First-principles data

Compound; Symmetry; Functional; Computed band gap [eV]
Ta₂V₃N₅; P-6m2; PBEsol+DMFT; 0.00